Computed values

According to r2SCAN, W$_5$TaB$_2$H (Cm) (NM calculation) has a density of 17.08 g/cm³, a cohesive energy of 7.14 eV/atom and a states at Fermi level of 0.36 per eV per atom.